Relaxed structures from a DFT study of interstitial Na at the Te core of the Frank partial of interstitial type in CdTe (F-43m)

They can include metastable forms and reference structures, such as a clean host or a free molecule. Learned potentials proposed many of the starting structures, and made any amorphous part.

The defect in the dipole's cell (Cd312NaTe312, net moment 1 μB), relaxed in r2SCAN:
625
Lattice="24.1519 -24.6526 0.0031 23.9229 24.6526 -0.1369 0 0 18.5481" pbc="T T T"
Te 33.362 -8.505 -0.059
Cd 28.059 -7.128 -0.053
Cd 41.615 2.278 -0.07
Te 25.335 3.308 -0.068
Te 33.551 3.316 -0.07
Cd 28.054 4.23 -0.062
Cd 19.755 4.263 -0.062
Cd 35.853 5.061 -0.067
Te 28.06 7.089 -0.088
Cd 22.622 8.014 -0.078
Cd 30.733 8.108 -0.106
Te 22.698 10.868 -0.094
Te 30.775 10.987 -0.114
Te 14.628 11.622 -0.06
Cd 25.388 11.796 -0.101
Cd 17.402 12.176 -0.083
Cd 33.299 12.343 -0.125
Te 25.433 14.641 -0.114
Cd 28.091 15.636 -0.114
Te 28.113 18.476 -0.105
Te 25.287 -19.405 -0.014
Cd 27.931 -18.443 -0.016
Te 27.935 -15.623 -0.026
Cd 30.637 -14.797 -0.034
Te 14.688 -12.51 0.001
Te 30.639 -11.974 -0.049
Te 9.506 -9.463 0.017
Cd 12.057 -8.159 0.018
Cd 36.14 -7.966 -0.032
Te 36.084 -5.086 0.012
Te 28.117 -4.275 -0.05
Cd 30.857 -3.441 -0.042
Cd 4.065 -1.356 0.035
Te 30.871 -0.552 -0.007
Cd 33.596 0.345 -0.02
Cd 25.356 0.454 -0.048
Te 17.036 3.348 -0.044
Te 9.047 5.179 -0.039
Te 11.853 8.452 -0.019
Cd 25.454 -22.227 0.059
Cd 6.802 -5.078 0.074
Te 6.725 -2.262 0.072
Te 3.945 1.453 0.123
Cd 11.851 5.642 0.193
Cd 37.707 1.992 1.074
Cd 13.629 -0.941 1.939
Cd 40.48 -1.378 2.042
Te 43.098 -2.35 2.143
Te 40.233 -5.817 2.188
Cd 42.982 -5.156 2.183
Te 16.011 -4.648 2.236
Cd 10.966 -4.479 2.216
Te 18.529 -0.5 2.238
Cd 21.235 0.474 2.242
Te 40.304 1.405 2.234
Cd 45.479 2.396 2.171
Te 21.205 3.335 2.241
Te 12.848 3.981 2.229
Cd 32.148 4.278 2.244
Te 37.391 4.529 2.232
Cd 15.601 4.565 2.183
Cd 39.951 5.78 2.158
Te 23.99 7.082 2.243
Te 32.115 7.185 2.212
Te 15.841 7.483 2.232
Cd 26.692 8.025 2.232
Cd 18.59 8.201 2.227
Cd 34.566 8.694 2.161
Te 26.751 10.878 2.218
Te 18.645 11.062 2.231
Te 34.695 11.544 2.188
Cd 21.372 11.854 2.219
Cd 29.415 11.911 2.203
Te 21.409 14.693 2.206
Te 29.49 14.774 2.199
Cd 24.098 15.593 2.199
Cd 16.084 16.02 2.217
Cd 32.067 16.03 2.2
Te 24.094 18.426 2.188
Cd 26.738 19.412 2.182
Cd 24.087 23.228 2.176
Te 24.189 -23.257 2.343
Te 21.384 -19.441 2.308
Cd 24.011 -18.424 2.305
Te 16.008 -16.055 2.312
Te 31.933 -15.773 2.283
Te 23.966 -15.598 2.294
Cd 18.605 -14.888 2.296
Cd 26.63 -14.644 2.286
Te 34.69 -12.351 2.268
Te 18.652 -12.052 2.289
Te 26.642 -11.814 2.278
Cd 13.298 -11.743 2.326
Cd 29.351 -10.961 2.271
Cd 21.273 -10.927 2.278
Te 37.43 -9.064 2.283
Te 13.441 -8.897 2.35
Te 21.318 -8.08 2.266
Te 29.374 -8.122 2.268
Cd 15.958 -7.51 2.27
Cd 32.123 -7.378 2.26
Cd 23.991 -7.087 2.266
Te 32.149 -4.508 2.279
Te 24.04 -4.237 2.254
Cd 34.931 -3.835 2.348
Cd 18.583 -3.385 2.268
Cd 26.75 -3.326 2.266
Te 2.804 -2.407 2.334
Cd 8.022 -1.125 2.264
Te 34.899 -0.893 2.342
Te 26.766 -0.471 2.268
Cd 29.491 0.428 2.307
Te 8.207 1.644 2.339
Cd 5.477 2.41 2.315
Te 29.453 3.295 2.259
Cd 23.938 4.229 2.251
Te 5.052 5.211 2.297
Cd 7.713 6.066 2.256
Cd 10.544 9.48 2.265
Cd 13.348 12.721 2.26
Te 8.315 -5.765 2.371
Te 10.894 -1.588 2.614
Cd 37.071 0.021 3.997
Cd 11.82 5.565 4.273
Te 39.036 -2.058 4.368
Cd 38.908 -4.847 4.506
Cd 44.369 -1.422 4.471
Te 14.657 -0.95 4.51
Te 44.248 1.385 4.482
Te 17.045 3.4 4.494
Cd 19.797 4.274 4.549
Te 41.377 5.079 4.484
Te 35.965 7.927 4.479
Cd 30.734 8.11 4.53
Te 11.848 8.367 4.543
Cd 14.662 8.71 4.537
Cd 38.493 9.286 4.496
Te 22.685 10.865 4.541
Te 30.771 10.989 4.523
Cd 25.378 11.792 4.533
Cd 17.386 12.148 4.548
Cd 33.3 12.332 4.506
Te 25.425 14.637 4.52
Te 17.371 14.981 4.536
Cd 28.091 15.609 4.513
Cd 20.113 15.691 4.524
Te 20.118 18.51 4.502
Te 28.062 18.46 4.51
Cd 22.796 19.406 4.508
Te 22.844 22.233 4.498
Cd 25.517 -22.233 4.602
Te 25.298 -19.411 4.62
Cd 20.065 -18.517 4.626
Cd 27.94 -18.447 4.617
Te 20.001 -15.703 4.615
Te 27.928 -15.628 4.604
Cd 30.628 -14.805 4.594
Cd 22.634 -14.655 4.609
Te 14.702 -12.522 4.634
Te 30.634 -11.98 4.593
Te 22.637 -11.822 4.601
Cd 33.39 -11.332 4.589
Cd 17.256 -11.224 4.603
Cd 25.31 -10.855 4.593
Te 33.358 -8.488 4.588
Te 17.346 -8.373 4.583
Te 25.349 -8.015 4.586
Cd 36.141 -7.966 4.606
Cd 19.947 -7.18 4.587
Cd 28.057 -7.122 4.586
Cd 6.698 -5.079 4.613
Te 19.995 -4.319 4.56
Te 28.115 -4.27 4.588
Cd 14.682 -3.846 4.608
Cd 30.856 -3.44 4.597
Cd 22.669 -3.31 4.572
Te 6.717 -2.207 4.598
Cd 3.989 -1.338 4.644
Te 30.87 -0.551 4.633
Te 22.651 -0.454 4.556
Cd 33.596 0.346 4.623
Cd 17.24 0.513 4.577
Cd 25.37 0.455 4.583
Te 4.026 1.466 4.585
Cd 41.597 2.277 4.58
Te 25.339 3.309 4.572
Te 33.552 3.317 4.567
Cd 28.058 4.232 4.576
Cd 35.851 5.068 4.571
Te 9.025 5.183 4.598
Te 19.88 7.147 4.557
Te 28.061 7.091 4.552
Cd 22.607 8.014 4.556
Te 14.611 11.583 4.578
Te 9.503 -9.468 4.653
Cd 12.027 -8.12 4.653
Te 12.147 -5.256 4.721
Te 36.084 -5.085 4.653
Na 9.56 -3.314 4.824
Cd 9.205 2.42 4.923
Cd 11.935 -0.651 5.245
Cd 37.697 1.996 5.671
Te 11.53 1.958 6.641
Cd 40.473 -1.38 6.684
Te 12.97 4.379 6.71
Te 40.224 -5.83 6.825
Cd 42.971 -5.163 6.823
Te 43.09 -2.356 6.786
Cd 45.52 2.387 6.774
Cd 39.944 5.778 6.795
Te 32.116 7.185 6.848
Cd 34.568 8.693 6.802
Te 34.696 11.544 6.822
Cd 29.402 11.891 6.844
Te 21.4 14.677 6.842
Te 29.457 14.751 6.841
Cd 24.09 15.583 6.84
Cd 32.026 15.995 6.823
Te 24.099 18.419 6.825
Cd 26.746 19.409 6.842
Cd 24.11 23.236 6.807
Te 24.237 -23.247 6.91
Te 21.383 -19.449 6.939
Te 29.201 -19.419 6.947
Cd 24.004 -18.425 6.931
Te 31.915 -15.787 6.923
Te 23.963 -15.6 6.926
Cd 18.601 -14.885 6.931
Cd 26.626 -14.645 6.918
Te 34.688 -12.418 6.887
Te 18.648 -12.049 6.923
Te 26.637 -11.814 6.912
Cd 13.299 -11.746 6.945
Cd 29.343 -10.957 6.906
Cd 21.269 -10.926 6.921
Te 37.419 -9.087 6.918
Te 21.316 -8.078 6.91
Te 29.374 -8.117 6.906
Cd 15.976 -7.554 6.917
Cd 32.122 -7.367 6.909
Cd 23.989 -7.084 6.904
Te 8.206 -5.809 6.947
Te 16.073 -4.7 6.896
Te 32.155 -4.499 6.919
Te 24.037 -4.234 6.897
Cd 18.622 -3.392 6.87
Cd 26.747 -3.325 6.907
Te 18.585 -0.511 6.87
Te 26.76 -0.469 6.91
Cd 29.486 0.427 6.946
Cd 21.274 0.471 6.88
Te 40.277 1.402 6.876
Te 21.195 3.333 6.876
Te 29.453 3.294 6.898
Cd 23.93 4.226 6.887
Cd 32.149 4.278 6.882
Cd 15.921 4.479 6.88
Te 37.388 4.519 6.866
Cd 7.735 6.059 6.929
Te 23.976 7.078 6.876
Te 15.792 7.414 6.878
Cd 26.68 8.016 6.868
Cd 18.56 8.17 6.875
Cd 10.535 9.397 6.853
Te 26.735 10.868 6.854
Te 18.623 11.032 6.869
Cd 21.353 11.836 6.858
Cd 13.336 12.699 6.899
Cd 16.074 16.005 6.852
Te 16.006 -16.056 6.951
Te 13.44 -8.901 6.957
Cd 34.937 -3.822 6.986
Te 2.831 -2.407 6.968
Cd 7.903 -1.323 7.032
Te 34.922 -0.878 6.98
Cd 5.076 2.422 7.014
Te 7.714 1.457 7.12
Cd 10.857 -4.648 7.242
Te 10.648 -1.802 7.433
Te 14.538 -0.894 8.712
Cd 37.074 0.033 8.675
Te 39.033 -2.062 9.011
Cd 11.768 5.605 9.046
Cd 38.908 -4.851 9.146
Cd 44.381 -1.42 9.101
Te 44.275 1.389 9.092
Te 41.379 5.077 9.116
Te 35.969 7.918 9.116
Cd 38.491 9.291 9.133
Cd 33.297 12.34 9.136
Te 20.121 18.51 9.137
Cd 22.8 19.407 9.142
Te 22.859 22.237 9.124
Te 20.001 -15.704 9.248
Te 27.917 -15.619 9.242
Cd 30.616 -14.792 9.232
Cd 22.635 -14.66 9.245
Te 30.633 -11.973 9.225
Te 22.638 -11.827 9.237
Cd 33.401 -11.366 9.21
Cd 17.254 -11.242 9.248
Cd 25.31 -10.856 9.231
Te 33.359 -8.514 9.219
Te 17.358 -8.392 9.232
Te 25.348 -8.016 9.223
Cd 36.137 -7.972 9.241
Cd 19.945 -7.163 9.228
Cd 28.055 -7.124 9.224
Te 19.98 -4.302 9.212
Te 28.116 -4.272 9.224
Cd 14.751 -3.658 9.193
Cd 30.856 -3.439 9.236
Cd 22.658 -3.313 9.215
Te 22.643 -0.455 9.213
Cd 17.06 0.253 9.192
Cd 25.363 0.453 9.229
Cd 41.623 2.277 9.191
Te 17.06 3.278 9.201
Te 25.332 3.306 9.209
Te 33.552 3.314 9.205
Cd 19.787 4.242 9.201
Cd 28.052 4.228 9.213
Te 9.033 5.059 9.225
Cd 35.856 5.055 9.209
Te 19.86 7.122 9.197
Te 28.059 7.086 9.184
Cd 22.588 8 9.19
Cd 30.733 8.105 9.165
Te 11.848 8.395 9.178
Cd 14.671 8.701 9.206
Te 22.671 10.852 9.179
Te 30.773 10.984 9.159
Te 14.612 11.573 9.215
Cd 25.365 11.78 9.171
Cd 17.386 12.145 9.188
Te 25.41 14.625 9.16
Te 17.369 14.977 9.171
Cd 28.069 15.616 9.16
Cd 20.111 15.689 9.16
Te 28.078 18.455 9.151
Cd 25.361 -22.226 9.278
Te 25.272 -19.403 9.258
Cd 20.066 -18.517 9.256
Cd 27.914 -18.436 9.257
Te 14.69 -12.517 9.268
Te 9.495 -9.465 9.276
Cd 12.058 -8.195 9.305
Cd 6.765 -5.117 9.295
Te 36.083 -5.091 9.286
Te 6.674 -2.307 9.35
Cd 4.019 -1.399 9.325
Te 30.871 -0.551 9.269
Cd 33.597 0.344 9.256
Te 3.83 1.409 9.302
Cd 9.337 2.263 9.342
Te 12.341 -5.358 9.434
Cd 37.725 1.985 10.368
Te 11.767 1.928 11.122
Cd 13.503 -0.461 11.208
Cd 40.484 -1.377 11.317
Te 43.104 -2.351 11.42
Cd 45.448 2.394 11.436
Te 12.957 4.441 11.424
Cd 39.954 5.776 11.433
Cd 34.564 8.691 11.432
Te 31.925 -15.792 11.531
Te 34.691 -12.423 11.526
Cd 29.345 -10.959 11.547
Te 21.317 -8.081 11.544
Te 29.371 -8.121 11.543
Cd 15.96 -7.532 11.534
Cd 32.123 -7.385 11.54
Cd 23.991 -7.087 11.543
Te 40.233 -5.826 11.462
Cd 42.982 -5.158 11.461
Te 16.056 -4.677 11.495
Te 24.043 -4.238 11.531
Cd 18.606 -3.389 11.546
Cd 26.751 -3.327 11.543
Te 18.524 -0.512 11.525
Te 26.766 -0.471 11.547
Cd 21.224 0.466 11.521
Te 40.33 1.407 11.508
Te 21.187 3.328 11.529
Te 29.451 3.294 11.534
Cd 23.924 4.219 11.528
Cd 32.147 4.276 11.518
Cd 15.902 4.519 11.503
Te 37.394 4.527 11.509
Cd 7.744 6.054 11.547
Te 23.977 7.072 11.503
Te 32.114 7.182 11.483
Te 15.805 7.442 11.536
Cd 26.681 8.011 11.501
Cd 18.573 8.181 11.524
Cd 10.55 9.392 11.535
Te 26.736 10.862 11.486
Te 18.626 11.041 11.51
Te 34.688 11.54 11.454
Cd 21.356 11.84 11.5
Cd 29.4 11.886 11.478
Cd 13.337 12.702 11.538
Te 21.397 14.68 11.481
Te 29.456 14.743 11.473
Cd 24.085 15.587 11.479
Cd 16.076 16.009 11.488
Cd 32.037 15.963 11.478
Te 24.095 18.42 11.462
Cd 26.749 19.4 11.474
Cd 24.092 23.226 11.459
Te 24.154 -23.26 11.594
Te 21.369 -19.442 11.58
Te 29.205 -19.419 11.561
Cd 23.993 -18.422 11.578
Te 16.008 -16.059 11.585
Te 23.959 -15.597 11.568
Cd 18.607 -14.896 11.572
Cd 26.621 -14.641 11.562
Te 18.654 -12.061 11.563
Cd 13.3 -11.771 11.602
Te 26.637 -11.811 11.552
Cd 21.271 -10.928 11.556
Te 37.422 -9.084 11.552
Te 13.452 -8.932 11.627
Te 8.21 -5.858 11.603
Cd 10.768 -4.569 11.649
Te 32.147 -4.514 11.554
Cd 34.928 -3.838 11.621
Te 2.802 -2.419 11.644
Cd 8.001 -1.299 11.624
Te 34.896 -0.896 11.618
Cd 29.491 0.428 11.583
Te 7.748 1.477 11.59
Cd 5.111 2.419 11.588
Te 10.806 -1.735 11.671
Cd 37.065 0.02 13.277
Te 39.034 -2.057 13.639
Cd 44.373 -1.418 13.747
Cd 38.908 -4.847 13.777
Te 20.004 -4.318 13.847
Cd 14.677 -3.804 13.807
Cd 22.672 -3.31 13.85
Te 14.524 -0.973 13.764
Te 22.645 -0.455 13.832
Cd 17.074 0.374 13.846
Te 44.267 1.391 13.776
Te 25.331 3.308 13.848
Te 33.552 3.316 13.841
Cd 28.051 4.228 13.85
Cd 19.768 4.253 13.849
Cd 35.851 5.068 13.846
Te 41.377 5.079 13.763
Te 19.89 7.136 13.833
Te 28.058 7.086 13.82
Te 35.96 7.926 13.754
Cd 22.611 8.006 13.822
Cd 30.732 8.104 13.802
Te 11.829 8.308 13.823
Cd 38.494 9.273 13.773
Te 22.688 10.859 13.813
Te 30.772 10.981 13.795
Cd 25.379 11.789 13.804
Cd 17.377 12.151 13.826
Cd 33.3 12.33 13.779
Te 25.422 14.633 13.792
Te 17.369 14.985 13.807
Cd 28.081 15.626 13.791
Cd 20.112 15.696 13.798
Te 20.129 18.517 13.777
Te 28.086 18.463 13.788
Cd 22.812 19.41 13.788
Te 22.849 22.24 13.784
Cd 25.392 -22.236 13.899
Te 25.285 -19.41 13.888
Cd 20.064 -18.517 13.907
Cd 27.928 -18.442 13.883
Te 20.001 -15.703 13.896
Te 27.928 -15.623 13.873
Cd 30.633 -14.812 13.857
Cd 22.636 -14.656 13.89
Te 14.703 -12.537 13.913
Te 30.641 -11.986 13.856
Te 22.636 -11.823 13.879
Cd 33.408 -11.369 13.853
Cd 17.256 -11.236 13.877
Cd 25.309 -10.857 13.873
Te 9.514 -9.479 13.927
Te 33.362 -8.516 13.855
Te 17.352 -8.388 13.851
Cd 12.04 -8.109 13.925
Te 25.347 -8.016 13.864
Cd 36.138 -7.97 13.876
Cd 19.944 -7.177 13.864
Cd 28.055 -7.125 13.863
Cd 6.775 -5.106 13.921
Te 36.083 -5.09 13.923
Te 28.113 -4.273 13.865
Cd 30.854 -3.443 13.871
Te 6.767 -2.29 13.95
Cd 4.103 -1.39 13.936
Te 30.866 -0.553 13.908
Cd 33.59 0.346 13.896
Cd 25.364 0.454 13.859
Te 3.868 1.421 13.905
Cd 41.614 2.278 13.861
Te 17.023 3.347 13.864
Te 8.957 5.097 13.877
Cd 11.746 5.447 13.948
Cd 14.636 8.703 13.882
Te 14.603 11.579 13.852
Te 12.171 -5.277 13.98
Cd 8.857 2.272 14.032
Cd 11.48 -1.018 14.299
Te 11.604 1.801 14.43
Cd 37.704 1.995 14.947
Cd 40.469 -1.378 15.955
Te 40.228 -5.821 16.096
Cd 42.976 -5.157 16.093
Te 16.089 -4.716 16.098
Cd 18.615 -3.375 16.15
Te 43.087 -2.35 16.059
Te 18.558 -0.5 16.137
Cd 21.247 0.476 16.143
Cd 45.522 2.388 16.086
Te 37.389 4.519 16.141
Cd 39.945 5.777 16.075
Te 23.981 7.077 16.146
Te 32.113 7.184 16.123
Cd 26.683 8.011 16.139
Cd 34.562 8.694 16.077
Te 26.734 10.862 16.125
Te 18.678 11.12 16.144
Te 34.689 11.543 16.102
Cd 21.407 11.886 16.134
Cd 29.398 11.879 16.114
Te 21.428 14.72 16.116
Te 29.444 14.732 16.112
Cd 24.119 15.612 16.113
Cd 32.019 15.948 16.102
Cd 16.077 16.014 16.125
Te 24.133 18.443 16.104
Cd 26.789 19.426 16.119
Cd 24.131 23.242 16.086
Te 21.387 -19.448 16.218
Te 29.198 -19.4 16.209
Cd 24.009 -18.427 16.209
Te 16.007 -16.057 16.232
Te 31.928 -15.757 16.185
Te 23.972 -15.601 16.204
Cd 18.6 -14.882 16.211
Cd 26.638 -14.651 16.2
Te 34.696 -12.434 16.164
Te 18.645 -12.046 16.205
Cd 13.296 -11.755 16.221
Te 26.644 -11.819 16.187
Cd 29.352 -10.967 16.175
Cd 21.267 -10.925 16.198
Te 37.422 -9.073 16.19
Te 13.441 -8.917 16.232
Te 21.312 -8.077 16.188
Te 29.377 -8.125 16.176
Cd 15.97 -7.565 16.176
Cd 32.126 -7.376 16.171
Cd 23.986 -7.085 16.181
Te 32.154 -4.506 16.189
Te 24.034 -4.235 16.178
Cd 26.745 -3.326 16.184
Te 34.915 -0.883 16.25
Te 26.757 -0.47 16.184
Cd 29.483 0.427 16.221
Te 40.284 1.404 16.152
Te 21.185 3.336 16.167
Te 29.451 3.294 16.17
Cd 23.919 4.225 16.163
Cd 32.147 4.277 16.155
Cd 15.866 4.613 16.205
Cd 7.738 6.093 16.205
Te 15.926 7.561 16.167
Cd 18.66 8.273 16.154
Cd 10.57 9.365 16.155
Cd 13.337 12.714 16.173
Te 24.24 -23.241 16.265
Te 8.146 -5.883 16.269
Cd 10.664 -4.551 16.269
Cd 34.935 -3.827 16.257
Te 2.85 -2.391 16.259
Cd 8.072 -1.376 16.276
Te 7.575 1.398 16.33
Cd 4.991 2.446 16.262
Te 13.053 4.732 16.335
Te 10.746 -1.83 16.811
Te 11.883 1.81 17.256
Cd 37.069 0.03 17.938
Te 14.595 -0.932 17.984
Te 39.03 -2.059 18.283
Cd 9.321 2.387 18.288
Cd 38.909 -4.849 18.417
Cd 14.759 -3.742 18.383
Cd 44.377 -1.418 18.375
Te 44.268 1.39 18.393
Te 41.383 5.079 18.395
Te 35.967 7.923 18.39
Cd 38.488 9.297 18.41
Te 17.382 15.008 18.446
Cd 20.126 15.706 18.434
Te 20.129 18.525 18.409
Cd 22.808 19.416 18.41
Te 22.855 22.243 18.394
Cd 20.071 -18.516 18.536
Te 20.004 -15.702 18.526
Cd 22.64 -14.662 18.521
Te 22.642 -11.828 18.511
Cd 33.405 -11.357 18.47
Cd 17.249 -11.226 18.526
Cd 25.315 -10.859 18.504
Te 17.345 -8.374 18.512
Te 25.351 -8.018 18.496
Cd 19.938 -7.16 18.503
Te 12.29 -5.326 18.503
Te 19.967 -4.298 18.492
Cd 22.648 -3.309 18.492
Te 22.634 -0.453 18.475
Cd 17.075 0.358 18.46
Te 19.904 7.145 18.47
Cd 14.675 8.745 18.468
